Computed values

| crystal | space group | case | theory | remark | result |
|---|---|---|---|---|---|
| ZrPdGe | Pnma | (210) surface | r²SCAN | on (210), next to Pd and Zr | dissociation barrier of adsorbed H2 (r2SCAN) 0.39 eV; r2SCAN final-state (FS) energy of H2 split into neighbouring adsorbates -0.35 eV; transition-state energy E_TS for dissociative adsorption of H2 (r²SCAN) 0.06 eV |
| D022 TiAl3 | I4/mmm | (112) surface | r²SCAN | on (112), next to Ti | dissociation barrier of adsorbed H2 (r2SCAN) 0.26 eV; transition-state energy E_TS for dissociative adsorption of H2 (r²SCAN) -0.30 eV; r2SCAN final-state (FS) energy of H2 split into neighbouring adsorbates -1.08 eV |